* Hf4MnZr3 (space group Pmm2), applied [001]–[010] shear of +2.25%: DFT (PBE) magnetization M 0.44 μB per atom
* S2W (space group P2_1/c): DFT (PBEsol) shortest bond length from S to its first coordination sphere 2.326 Å
* BaO6Ru2Sr (space group Amm2), +0.5% axial strain in the [100] direction: DFT (PBE) longest O bond length in the first coordination shell 2.070 Å, average transverse strain -0.162 %
* CdZn9 (space group Amm2), +1.5% isotropic strain within the (001) plane: DFT (PBEsol) ⟨σ∥⟩ (tension positive) 1.522 GPa
* AuCuSn8 (space group C222), -1% axial strain in the [010] direction: DFT (PBE) (remark: doubtful: the k-mesh, or the interpolation on it, may be too coarse) mean atomic volume 25.4 Å³ per atom
* GeO8Pb2Si (space group C2/m), at the lattice parameters of Sn2GeSiO8: HSE06@PBE calculated E_gap 2.61 eV
* AlGaP3Tl (space group Imm2): PET-MAD-S 1.6 (machine-learned potential) heat of formation -0.34 eV atom⁻¹
* InGaN2 (space group P3m1): revPBE heat of formation -0.12 eV atom⁻¹
* SSe7Ti4 (space group P3m1): DFT (PBEsol) electronic DOS in a window of about ±0.4 eV centered on the Fermi energy 0.324 states/eV per atom
* F3LiMn (space group Pccn): r2SCAN meta-GGA magnetization M 1.00 μB per atom
* TaNbC (space group P-3m1): PET-OMat-S (machine-learned potential) heat of formation -0.57 eV atom⁻¹
* BaCuO2 (space group Cmcm): DFT (PBEsol) electronic DOS in a window of about ±0.2 eV centered on the Fermi energy 0.170 states/eV per atom